Task: estimate the r²SCAN shifted to the HSE06 gap result for SrBiO(AsO4) [P-1].
Answer: direct absorption onset at α = 1 μm⁻¹ 4.96 eV, theoretical onset energy in excess of the band gap Eg 0.38 eV, direct absorption onset at α = 10 μm⁻¹ 5.25 eV, α_dir(589 nm) 0.00 per μm and limiting efficiency of a 0.5-micrometre-thick solar cell based on the direct absorption spectrum 0.0 %

Task: estimate the r2SCAN result for Ag3Ge5P6 [I-43m].
Answer: K/μ 1.80, longitudinal sound velocity vL 4.95 km/s, transverse acoustic velocity 2.79 km/s, average acoustic velocity 3.11 km/s, ΘD 342 K and minimum lattice thermal conductivity 0.80 W/(m·K)

Task: estimate the r2SCAN result for orthorhombic La3 Mg4 Pd4 [Immm].
Answer: ε2^inter(3 eV) 9.9 and ε2^inter(5 eV) 5.3

Q: What does r2SCAN give for tetragonal Al16 Pd3 Y4 [P4/mmm]?
A: The density of states at the Fermi energy is 0.19 per eV per atom.